{"formula": "dimerized Si(100) (2×1) with one Si-Cl bond on every dimer atom vs. a-SiO2 with [OH] = 4.1 nm⁻²", "case": "initial uptake of SiCl4 with no inhibitor, p_precursor = 10 Pa", "xc": "transition-state theory on r2SCAN+rVV10 (no better than guessing on published processes)", "remark": "this method missed its lab check on sticking probabilities; first steps on ideal surfaces, not a film's selectivity; one patch of a glass that a learned potential made; the limits are for a further step that takes 1 s or no time; the reference surface relaxed to a lower form; the slab has a lower form; this approach missed its lab check on selectivity", "lower bound of the common logarithm of the Cl-terminated Si to SiO2 uptake-rate ratio at T = 500 °C": -21.5, "lower bound of the common logarithm of the Cl-terminated Si to SiO2 uptake-rate ratio at T = 600 °C": -20.5, "upper bound on log10 of the ratio of the uptake rate on Cl-terminated Si to that on SiO2 at 500 °C": -19.3, "upper bound on log10 of the ratio of the uptake rate on Cl-terminated Si to that on SiO2 at 600 °C": -16.9}